{"formula": "CsB3O5", "sg": "P212121", "xc": "HSE06", "theoretical least direct gap [eV]": 7.08, "measured": "optical gap = 7.42 eV (absorption edge)"}
{"formula": "olivine-type Cd2GeO4", "case": "geometry optimized with r2SCAN", "xc": "DD-RSH-CAM with spin-orbit coupling", "theoretical least direct gap [eV]": 4.29}
{"formula": "Bi3O4Cl", "sg": "C2/c, No. 15", "xc": "B3LYP", "theoretical least direct gap [eV]": 4.14}
{"formula": "Cs2Hg6S7", "sg": "P4_2nm, No. 102", "xc": "r2SCANh", "theoretical least direct gap [eV]": 1.45, "measured": "band gap = 1.63 eV (single crystal, direct, undoped)"}
{"formula": "α-InCl", "sg": "P2_13, No. 198", "case": "using the r2SCAN-rVV10 relaxed structure", "xc": "HSE06 with spin-orbit coupling", "theoretical least direct gap [eV]": 2.59}
{"formula": "orthorhombic PdSe2", "sg": "Pbca", "case": "on the r2SCAN structure", "xc": "G₀W₀@PBE", "theoretical least direct gap [eV]": 1.29}
{"formula": "scheelite-type SrMoO4", "case": "geometry optimized with r2SCAN", "xc": "DD-RSH-CAM with spin-orbit coupling", "theoretical least direct gap [eV]": 7.01}
{"formula": "haydeeite (Cu3Mg(OH)6Cl2)", "xc": "r2SCANh", "theoretical least direct gap [eV]": 3.07}